Computed values

formula  space group  theory  result
cubic ScRhGa₃  Pm3̄m  DFT-r2SCAN  interband part of Im ε(ω) at a photon energy of 3 eV 17; interband part of Im ε(ω) at a photon energy of 5 eV 11
tetragonal Ca₅LaIn₄  P4/mmm  DFT-r2SCAN  mean net atomic charge of Ca from Bader analysis 1.26 e; mean net atomic charge of La from Bader analysis -0.63 e; mean net atomic charge of In from Bader analysis -1.42 e